First-principles data

Task: estimate the r2SCAN result for Ba$_2$Y$_2$S$_5$ (C2/m, #12).
Answer: average volume per atom 29.2 Å³ per atom